Simulation summary

compound	symmetry	system	theory	result
4H-silicon carbide	P6_3mc	Ti_{i}	hybrid DFT (HSE06)	distance from the Ti atom to its nearest neighbour, C (charge +4) 1.96 Å; distance from the Ti atom to its nearest neighbour, C (charge +3) 1.97 Å; distance from the Ti atom to its nearest neighbour, C (charge +2) 2.09 Å; distance from the Ti atom to its nearest neighbour, C (charge +1) 2.12 Å; distance from the Ti atom to its nearest neighbour, C (charge 0) 2.13 Å
boron carbide	Cm	Ti_{i}	DFT (r2SCAN)	distance from the Ti atom to its nearest neighbour, C (charge +4) 1.92 Å; distance from the Ti atom to its nearest neighbour, B (charge +3) 2.07 Å; distance from the Ti atom to its nearest neighbour, B (charge +2) 2.01 Å; distance from the Ti atom to its nearest neighbour, B (charge +1) 1.99 Å; distance from the Ti atom to its nearest neighbour, B (charge -1) 1.95 Å; distance from the Ti atom to its nearest neighbour, B (charge -2) 2.01 Å